Simulation summary

formula  symmetry  system  functional  remark  specific surface energy [J m-2]
Cu9Ag (100)  C2/m, No. 12  film thickness 16.2 Å  r2SCAN meta-GGA  -  1.78
CdNa4As2 (11-20)  R-3m, No. 166  film thickness 5.1 Å  r2SCAN meta-GGA  -  0.35
BiScS2 (010)  C2/c, No. 15  film thickness 7.3 Å  DFT (PBEsol)  -  0.55
Sn2Zn2CaBa (11-20)  P-3m1, No. 164  film thickness 4.7 Å  r2SCAN meta-GGA  doubtful: it includes the strain energy of another functional's geometry  0.72
NaReF6  Fm-3m  (110) surface, 8.9 Å film  DFT (PBEsol)  -  0.14
BiSc6O12 (11-20)  R-3, No. 148  film thickness 9.4 Å  MACE-MPA-0 (machine-learned potential)  -  0.99
ZnCdS2 (010)  Cm, No. 8  film thickness 9.8 Å  BEEF-vdW  doubtful: it includes the strain energy of another functional's geometry  0.43
ZnNiHfMg (110)  F-43m, No. 216  film thickness 6.7 Å  PET-OMat-S (machine-learned potential)  -  1.37